Relaxed structures from a DFT study of Au on B's site at the As core of the 30° Shockley partial in BAs (F-43m)

They can include metastable forms and reference structures, such as a clean host or a free molecule. Learned potentials proposed many of the starting structures, and made any amorphous part.

The defect in the dipole's cell (As288AuB287, charge -1, net moment 1 μB), relaxed in r2SCAN:
576
Lattice="18.0959 -16.6167 0.8433 17.1672 16.6167 -0.6945 0 0 13.5337" pbc="T T T"
As 10.555 7.952 -0.264
B 12.529 8.637 -0.167
B 24.261 8.63 -0.218
B 14.587 3.11 -0.066
As 14.533 5.18 -0.117
As 20.399 5.177 -0.095
B 16.486 5.865 -0.094
B 22.337 5.873 -0.14
As 16.464 7.935 -0.104
As 22.319 7.933 -0.149
B 18.417 8.617 -0.099
As 12.544 10.72 -0.144
As 18.419 10.684 -0.073
B 14.52 11.398 -0.08
B 20.367 11.362 -0.094
As 18.511 2.414 -0.025
B 20.445 3.109 -0.05
As 20.389 13.423 -0.036
As 14.564 13.472 -0.009
B 16.535 14.165 0.019
B 10.963 -2.481 0.205
B 22.653 -2.405 0.223
As 9.083 -3.344 0.314
As 24.71 -5.849 0.383
B 9.07 -5.351 0.354
As 26.685 -3.014 0.424
As 7.095 -5.946 0.487
B 26.682 -5.126 0.474
B 5.161 -2.545 0.569
As 5.233 -0.503 0.729
B 28.705 -2.372 0.78
B 3.376 0.322 0.866
As 34.751 -0.357 0.993
B 32.842 0.353 1.032
As 3.581 2.413 1.054
As 28.85 -0.294 1.162
B 5.586 3.108 1.156
As 5.605 5.194 1.184
B 29.113 3.183 1.299
As 29.14 5.231 1.323
B 7.594 5.867 1.33
B 25.253 5.909 1.44
As 25.243 7.955 1.443
B 9.571 8.671 1.393
As 8.335 -0.656 1.456
As 9.659 2.368 1.497
As 27.18 2.521 1.488
As 11.574 5.181 1.494
As 23.322 5.193 1.539
As 13.52 7.95 1.541
As 21.434 2.421 1.643
B 11.616 3.1 1.554
B 23.359 3.127 1.582
As 17.473 5.176 1.608
B 13.536 5.872 1.555
B 19.419 5.864 1.598
As 19.397 7.931 1.588
B 15.484 8.631 1.584
B 21.345 8.62 1.556
As 15.492 10.705 1.612
As 21.344 10.682 1.577
B 17.453 11.389 1.63
B 10.036 0.309 1.71
B 21.531 0.35 1.726
As 15.581 2.415 1.653
B 17.523 3.106 1.654
As 17.489 13.464 1.697
B 19.446 14.152 1.69
As 13.777 -0.358 1.77
As 19.6 -0.348 1.756
As 25.395 -0.293 1.753
B 15.696 0.342 1.752
As 15.789 -14.173 1.865
B 17.748 -13.475 1.864
As 17.799 -11.402 1.919
B 19.763 -10.713 1.942
B 15.867 -7.944 1.945
As 15.852 -5.877 1.925
B 17.798 -5.184 1.919
As 11.925 -3.147 1.912
As 17.753 -3.113 1.865
B 13.848 -2.432 1.86
B 19.696 -2.419 1.866
B 13.915 -10.699 1.96
As 13.921 -8.637 1.971
As 19.781 -8.637 1.958
B 21.745 -7.946 2.004
As 21.737 -5.868 1.978
B 11.953 -5.216 1.965
B 23.7 -5.17 2.039
As 23.665 -3.091 1.966
B 8.127 -2.623 1.978
B 25.617 -2.355 2.023
As 25.699 -8.652 2.144
B 10.032 -7.996 2.06
As 10.027 -5.955 2.051
As 27.678 -5.848 2.21
B 6.124 -5.246 2.21
As 6.135 -3.183 2.242
B 27.164 0.57 2.176
B 29.664 -5.189 2.38
As 29.703 -3.11 2.456
B 31.705 -2.439 2.535
As 2.364 -0.368 2.532
B 0.45 0.346 2.563
As 31.894 -0.355 2.708
Au 6.579 0.138 2.756
B 30.02 0.349 2.784
As 30.079 2.452 2.932
As 6.624 2.585 2.912
B 28.17 5.922 3.035
B 8.628 3.119 3.108
B 26.207 3.287 3.139
As 8.622 5.195 3.063
As 26.208 5.29 3.13
As 10.57 7.978 3.121
B 10.581 5.896 3.153
B 22.344 5.874 3.243
As 22.323 7.936 3.234
B 24.269 8.626 3.165
B 12.538 8.654 3.219
As 12.548 10.733 3.244
As 12.627 2.409 3.294
As 24.325 2.459 3.277
B 14.578 3.107 3.321
B 20.451 3.108 3.334
As 14.528 5.179 3.268
As 20.404 5.177 3.289
B 16.483 5.865 3.291
As 16.464 7.936 3.28
B 18.417 8.621 3.284
As 18.42 10.689 3.31
B 14.521 11.405 3.309
B 20.369 11.37 3.289
B 12.776 0.336 3.443
B 18.614 0.344 3.441
B 24.359 0.369 3.39
As 18.516 2.415 3.359
As 20.383 13.436 3.355
As 14.561 13.478 3.383
B 16.533 14.168 3.411
As 18.702 -14.179 3.544
B 16.763 -2.422 3.542
As 10.864 -0.384 3.479
As 16.682 -0.35 3.458
As 22.475 -0.335 3.457
B 14.846 -13.465 3.583
B 20.683 -13.484 3.577
As 14.881 -11.397 3.632
As 20.738 -11.407 3.635
B 16.832 -10.707 3.618
As 16.844 -8.636 3.634
B 18.798 -7.946 3.643
As 18.785 -5.874 3.623
B 14.87 -5.188 3.614
B 20.738 -5.182 3.648
As 14.827 -3.119 3.562
As 20.693 -3.111 3.586
B 10.939 -2.459 3.599
B 22.64 -2.405 3.61
B 22.715 -10.721 3.708
As 11.006 -8.65 3.737
As 22.735 -8.637 3.714
B 12.946 -7.95 3.672
As 12.931 -5.888 3.654
B 9.044 -5.261 3.748
As 9.033 -3.209 3.709
B 24.71 -7.948 3.804
As 24.713 -5.851 3.766
As 26.7 -3.029 3.801
As 7.096 -5.934 3.87
B 26.688 -5.134 3.855
B 5.14 -2.484 4.029
B 27.224 0.565 4
B 28.732 -2.39 4.142
B 3.234 0.373 4.282
As 5.035 -0.419 4.446
As 34.738 -0.354 4.405
As 28.979 -0.318 4.422
B 32.818 0.351 4.444
As 3.549 2.447 4.428
B 5.564 3.173 4.54
B 29.133 3.192 4.648
As 5.591 5.229 4.593
As 27.212 2.514 4.717
As 29.147 5.236 4.694
B 7.592 5.87 4.714
As 25.241 7.965 4.848
B 9.57 8.673 4.78
As 9.636 2.388 4.871
B 11.603 3.098 4.943
As 11.568 5.18 4.879
As 23.32 5.197 4.931
B 13.532 5.87 4.942
B 25.252 5.917 4.853
As 13.519 7.948 4.925
B 21.342 8.62 4.938
As 25.521 -0.279 5.012
As 15.577 2.414 5.035
As 21.431 2.422 5.036
B 17.521 3.105 5.037
B 23.354 3.131 4.973
As 17.471 5.175 4.991
B 19.418 5.864 4.98
As 19.396 7.931 4.97
B 15.484 8.629 4.969
As 15.494 10.703 4.996
As 21.34 10.682 4.96
B 17.455 11.389 5.015
As 7.921 -0.497 5.114
B 9.794 0.319 5.11
B 15.683 0.343 5.132
B 21.513 0.35 5.135
As 17.489 13.463 5.084
B 19.439 14.164 5.078
As 17.751 -3.114 5.25
B 13.837 -2.429 5.244
As 13.754 -0.356 5.151
As 19.59 -0.348 5.158
As 15.783 -14.174 5.256
B 17.744 -13.475 5.252
As 17.798 -11.402 5.303
B 13.919 -10.695 5.338
B 19.762 -10.712 5.326
As 19.781 -8.635 5.342
B 15.868 -7.943 5.328
As 15.851 -5.876 5.309
B 11.947 -5.205 5.349
B 17.797 -5.184 5.303
As 11.91 -3.136 5.296
As 23.679 -3.079 5.344
B 19.693 -2.419 5.253
As 13.923 -8.635 5.353
B 10.024 -7.973 5.443
B 21.746 -7.943 5.389
As 10.014 -5.92 5.43
As 21.741 -5.864 5.361
B 23.707 -5.163 5.42
B 8.031 -2.514 5.415
B 25.643 -2.342 5.387
As 25.699 -8.65 5.532
As 27.675 -5.845 5.599
B 6.117 -5.256 5.593
As 6.116 -3.204 5.642
B 29.658 -5.182 5.771
As 29.69 -3.099 5.853
B 31.686 -2.432 5.928
As 2.319 -0.354 5.948
B 6.238 0.322 5.992
B 0.431 0.356 5.977
As 31.796 -0.341 6.124
B 29.849 0.383 6.205
As 6.532 2.395 6.223
As 30.03 2.463 6.321
As 8.577 5.143 6.45
B 28.177 5.907 6.412
B 8.57 3.032 6.485
B 26.269 3.115 6.51
As 26.244 5.198 6.504
B 10.555 5.857 6.537
As 10.555 7.954 6.505
B 24.261 8.643 6.548
B 22.338 5.877 6.627
As 22.32 7.939 6.617
B 12.529 8.638 6.602
As 12.544 10.721 6.625
B 24.511 0.381 6.738
As 12.619 2.406 6.674
As 18.51 2.414 6.742
As 24.348 2.441 6.652
B 14.573 3.104 6.704
B 20.444 3.111 6.717
As 14.527 5.178 6.652
As 20.399 5.179 6.672
B 16.483 5.865 6.675
As 16.465 7.938 6.664
B 18.421 8.625 6.669
As 18.426 10.696 6.695
B 14.519 11.398 6.688
B 20.379 11.386 6.673
As 20.405 13.46 6.737
As 10.803 -0.377 6.843
As 16.665 -0.351 6.839
As 22.559 -0.336 6.817
B 12.737 0.332 6.812
B 18.594 0.343 6.825
As 14.562 13.473 6.762
B 16.531 14.167 6.792
As 18.701 -14.172 6.933
As 14.82 -3.119 6.943
B 16.756 -2.423 6.925
B 14.823 -13.472 6.97
B 20.68 -13.469 6.965
As 14.873 -11.4 7.016
As 20.735 -11.396 7.025
B 16.828 -10.71 7.002
As 16.843 -8.638 7.017
B 18.799 -7.946 7.027
As 12.926 -5.889 7.034
As 18.787 -5.873 7.005
B 14.866 -5.189 6.997
B 20.743 -5.18 7.031
As 20.701 -3.107 6.967
B 10.915 -2.45 6.979
B 22.655 -2.406 6.99
B 22.708 -10.695 7.103
As 11.001 -8.654 7.114
As 22.731 -8.623 7.107
B 12.944 -7.953 7.053
B 9.035 -5.242 7.134
As 9.007 -3.186 7.1
B 24.708 -7.943 7.19
As 24.711 -5.848 7.152
B 26.682 -5.125 7.243
As 26.686 -3.014 7.192
As 7.09 -5.927 7.255
B 5.187 -2.472 7.394
B 28.705 -2.372 7.548
As 5.277 -0.382 7.632
B 3.357 0.345 7.638
As 34.729 -0.355 7.78
B 32.827 0.355 7.812
As 3.548 2.432 7.808
As 28.849 -0.295 7.93
B 5.552 3.114 7.899
As 5.596 5.195 7.956
B 29.114 3.182 8.064
As 29.141 5.229 8.085
B 7.584 5.858 8.098
B 25.254 5.91 8.203
As 25.243 7.956 8.205
B 9.567 8.665 8.162
As 9.63 2.366 8.258
As 27.18 2.521 8.254
B 11.597 3.088 8.325
B 23.36 3.128 8.347
As 11.562 5.169 8.263
As 23.323 5.193 8.304
B 13.528 5.865 8.324
As 13.516 7.945 8.309
B 21.342 8.618 8.323
As 21.341 10.68 8.344
As 15.574 2.412 8.417
As 21.435 2.421 8.409
B 17.519 3.104 8.42
As 17.471 5.174 8.374
B 19.417 5.863 8.364
As 19.396 7.93 8.354
B 15.482 8.629 8.352
As 15.492 10.705 8.38
B 17.456 11.392 8.398
As 13.735 -0.359 8.527
As 19.603 -0.348 8.518
As 25.395 -0.293 8.52
B 9.825 0.313 8.525
B 15.671 0.341 8.511
B 21.533 0.35 8.49
As 17.493 13.467 8.466
B 19.452 14.162 8.459
As 15.785 -14.172 8.636
B 17.744 -13.47 8.635
As 17.754 -3.114 8.628
B 13.831 -2.431 8.624
B 19.697 -2.419 8.631
As 17.796 -11.399 8.688
B 13.916 -10.7 8.725
B 19.759 -10.708 8.713
As 13.922 -8.638 8.734
As 19.779 -8.634 8.728
B 15.868 -7.946 8.71
As 15.853 -5.878 8.689
As 21.736 -5.864 8.749
B 11.944 -5.206 8.729
B 17.798 -5.185 8.684
As 11.902 -3.137 8.672
As 23.666 -3.09 8.734
B 10.024 -7.977 8.819
B 21.742 -7.939 8.778
As 10.012 -5.923 8.808
B 23.7 -5.169 8.808
B 8.046 -2.554 8.84
B 25.617 -2.355 8.791
As 25.696 -8.658 8.915
As 8.047 -0.552 8.882
B 27.163 0.57 8.943
As 27.676 -5.852 8.979
B 6.118 -5.262 8.98
As 6.122 -3.212 9.03
B 29.662 -5.192 9.148
As 29.7 -3.112 9.225
B 31.701 -2.44 9.304
As 2.375 -0.359 9.305
B 0.454 0.349 9.343
B 6.298 0.326 9.33
As 31.885 -0.355 9.483
B 30.015 0.35 9.557
As 6.542 2.391 9.595
As 30.078 2.452 9.7
As 8.578 5.138 9.834
B 28.171 5.918 9.792
B 8.574 3.028 9.868
B 26.207 3.286 9.904
As 26.209 5.288 9.893
B 10.554 5.854 9.921
As 10.553 7.953 9.888
B 24.27 8.611 9.928
As 24.325 2.458 10.043
As 14.526 5.175 10.034
B 22.344 5.869 10.008
As 16.464 7.936 10.046
As 22.322 7.929 9.999
B 12.527 8.638 9.986
As 12.541 10.724 10.011
As 12.622 2.399 10.058
As 18.516 2.413 10.122
B 14.574 3.102 10.086
B 20.451 3.107 10.098
As 20.404 5.174 10.054
B 16.482 5.864 10.057
B 18.419 8.623 10.051
As 18.425 10.694 10.077
B 14.517 11.399 10.075
B 20.379 11.379 10.056
As 14.559 13.475 10.15
As 20.407 13.451 10.119
As 16.686 -0.351 10.208
As 22.475 -0.335 10.222
B 12.76 0.328 10.211
B 18.617 0.343 10.198
B 24.358 0.369 10.156
B 16.532 14.166 10.177
As 18.7 -14.176 10.314
B 20.68 -13.481 10.349
As 14.828 -3.122 10.319
B 16.764 -2.423 10.303
As 10.829 -0.391 10.255
B 14.846 -13.464 10.353
As 14.88 -11.396 10.4
As 20.735 -11.407 10.406
B 16.831 -10.706 10.387
As 16.843 -8.636 10.402
B 12.947 -7.953 10.433
B 18.797 -7.945 10.412
As 12.933 -5.891 10.411
As 18.785 -5.874 10.39
B 14.871 -5.19 10.376
B 20.737 -5.18 10.416
As 20.693 -3.11 10.353
B 10.925 -2.465 10.369
B 22.64 -2.404 10.377
B 22.713 -10.725 10.477
As 11.008 -8.656 10.489
As 22.734 -8.639 10.485
As 24.712 -5.853 10.534
B 9.044 -5.276 10.529
As 9.024 -3.227 10.509
B 24.708 -7.95 10.573
As 7.097 -5.957 10.635
B 26.687 -5.135 10.623
As 26.698 -3.03 10.569
B 5.191 -2.485 10.765
B 27.221 0.566 10.768
B 28.73 -2.39 10.909
As 5.282 -0.394 10.951
B 3.376 0.337 11.01
As 34.741 -0.356 11.172
As 28.975 -0.318 11.192
B 32.819 0.351 11.214
As 3.557 2.424 11.191
B 5.563 3.099 11.286
As 5.6 5.184 11.339
B 29.131 3.192 11.414
As 27.211 2.514 11.484
As 29.146 5.236 11.458
B 7.585 5.852 11.483
B 9.566 8.664 11.547
As 9.631 2.352 11.647
As 11.562 5.165 11.646
B 25.252 5.909 11.619
As 25.243 7.953 11.612
B 11.602 3.082 11.707
B 23.353 3.128 11.739
As 23.32 5.193 11.697
B 13.529 5.863 11.707
B 19.418 5.862 11.745
As 13.516 7.941 11.691
As 19.395 7.927 11.736
B 15.482 8.626 11.734
B 21.341 8.611 11.704
As 21.338 10.668 11.726
As 25.519 -0.278 11.779
As 15.584 2.413 11.797
As 21.43 2.421 11.802
B 17.525 3.105 11.801
As 17.473 5.174 11.756
As 15.493 10.7 11.761
B 17.456 11.387 11.78
As 17.494 13.461 11.845
B 19.451 14.152 11.838
As 13.798 -0.361 11.891
As 19.59 -0.348 11.922
B 9.85 0.294 11.943
B 15.711 0.342 11.881
B 21.512 0.349 11.9
As 15.784 -14.173 12.026
B 17.748 -13.475 12.023
As 11.93 -3.153 12.049
As 17.751 -3.113 12.014
B 13.854 -2.435 12.001
B 19.693 -2.419 12.019
As 17.798 -11.403 12.073
B 13.918 -10.695 12.105
B 19.763 -10.715 12.097
As 13.923 -8.635 12.118
As 19.781 -8.637 12.111
B 15.868 -7.943 12.094
As 15.852 -5.876 12.074
As 21.74 -5.864 12.128
B 11.957 -5.222 12.108
B 17.797 -5.184 12.069
As 23.678 -3.079 12.111
B 10.035 -8.008 12.198
B 21.746 -7.943 12.156
As 10.034 -5.971 12.181
B 23.706 -5.163 12.187
B 8.061 -2.621 12.241
B 25.642 -2.342 12.154
As 25.696 -8.662 12.299
B 6.12 -5.289 12.35
As 27.673 -5.851 12.365
As 6.123 -3.251 12.394
B 29.656 -5.186 12.537
As 8.082 -0.601 12.533
As 29.689 -3.101 12.619
B 31.685 -2.433 12.694
As 2.39 -0.37 12.679
B 0.479 0.347 12.716
B 6.251 0.289 12.658
As 31.796 -0.341 12.889
B 29.848 0.384 12.972
As 6.542 2.363 12.993
As 30.029 2.466 13.089
As 8.579 5.134 13.218
B 28.178 5.9 13.18
B 8.581 3.019 13.257
B 26.268 3.115 13.278
As 26.243 5.196 13.273
B 10.557 5.853 13.303
As 12.643 2.408 13.438
As 24.347 2.44 13.42
B 24.508 0.381 13.506
As 10.991 -0.382 13.592
As 16.675 -0.351 13.604
As 22.556 -0.336 13.584
B 12.862 0.338 13.56
B 18.599 0.343 13.591
As 18.716 -14.179 13.698
B 14.823 -13.47 13.738
B 20.699 -13.489 13.74
As 14.828 -3.122 13.709
As 20.699 -3.106 13.734
B 16.762 -2.423 13.691
As 14.872 -11.399 13.784
As 20.743 -11.41 13.791
B 16.827 -10.709 13.77
As 16.842 -8.637 13.785
B 12.946 -7.958 13.82
B 18.798 -7.946 13.794
As 12.932 -5.895 13.801
As 18.786 -5.873 13.773
B 14.87 -5.191 13.763
B 20.741 -5.18 13.798
B 22.716 -10.719 13.856
As 11.006 -8.666 13.882
As 22.735 -8.636 13.864
B 24.708 -7.945 13.954
